DFT results

1. rhombohedral Co6Ti7(10-11) [R-3m], 4.2 Å thick layer: vdW-DF-C09 (remark: doubtful: it includes the strain energy of another functional's geometry) surface energy 3.19 J/m²
2. tetragonal Ga3Ti2(110) [P4/m], 4.4 Å thick layer: r2SCAN+SOC (remark: doubtful: it includes the strain energy of another functional's geometry) surface energy 2.08 J/m²
3. rhombohedral Au(0001) [R-3m], 4.8 Å thick layer: optPBE-vdW surface energy 0.84 J/m² [experiment: Au (fcc, Fm-3m): mean surface energy = 1.4 J/m² (solid surface tension)]
4. TiTaO4 [P2/c], (010) surface, 5.6 Å film: r2SCAN+D3(BJ)-ATM (remark: doubtful: it includes the strain energy of another functional's geometry) surface energy 1.12 J/m²
5. orthorhombic Ir3B2(010) [Fdd2], 9.0 Å thick layer: LDA (remark: doubtful: it includes the strain energy of another functional's geometry) surface energy 3.15 J/m²
6. hexagonal Sn2CuCo(11-20) [P-6m2], 6.0 Å thick layer: HSE12s (remark: doubtful: it includes the strain energy of another functional's geometry) surface energy 0.00 J/m²
7. orthorhombic FeSO4(100) [Pmn2_1], 5.9 Å thick layer: SevenNet-l3i5 (machine-learned potential) (remark: not the ground state) surface energy 0.28 J/m²
8. hexagonal AlPdGd(10-10) [P-62m], 6.2 Å thick layer: PBEsol+SOC surface energy 1.42 J/m²
9. hexagonal MoN2(11-20) [P-6m2], 5.8 Å thick layer: LDA (remark: doubtful: it includes the strain energy of another functional's geometry) surface energy 3.67 J/m²
10. eta-Sn4Au(001) [Ccce], 13.0 Å thick layer: r2SCAN surface energy 0.47 J/m²
11. tetragonal Ba4PBiO(100) [I4mm], 10.2 Å thick layer: HISS+SOC (remark: doubtful: it includes the strain energy of another functional's geometry) surface energy 0.46 J/m²
12. hexagonal AlTi2(10-10) [P-62m], 13.0 Å thick layer: r2SCAN+D3(BJ)-ATM surface energy 2.10 J/m²
13. orthorhombic ordered In0.5Ga0.5Sb(110) [Pmc2_1], 7.7 Å thick layer: LDA (remark: doubtful: it includes the strain energy of another functional's geometry) surface energy 0.48 J/m²
14. tetragonal GaAg2CaS4(100) [I-42m], 6.8 Å thick layer: MACE-MPA-0 (machine-learned potential) surface energy 0.17 J/m²
15. RhPt8Pd2 [C2/m], (100) surface, 6.8 Å film: WC (remark: doubtful: it includes the strain energy of another functional's geometry) surface energy 2.25 J/m²
16. monoclinic Ni4Co(100) [C2/m], 10.6 Å thick layer: MEAM (force field) surface energy 1.96 J/m²